DFT results

Formula & Case & Functional & Remark & ²⁷Al isotropic hyperfine coupling constant [MHz] & ²⁷Al anisotropic hyperfine constant b (A∥ = a + 2b) [MHz] \\
\hline
alpha-aluminum(III) oxide & V_Al center, charge +1, spin 1, about C1 symmetry, nucleus: Al with 6 O at 1.84 to 2.01 Å, 1.87 Å from the atom with the most spin, mean of 2 alike & r2SCAN on HSE06 geometries & the state is in doubt; the isotropic part lacks core polarization & -9.62 & 0.53 \\
2H-aluminium nitride & C_N–V_N center, charge -1, spin 1/2, about Cs symmetry, nucleus: Al with 3 N at 1.89 to 1.91 Å, 3.07 Å from the atom with the most spin & r2SCAN on HSE06 geometries & the isotropic part lacks core polarization & 200 & 14.6 \\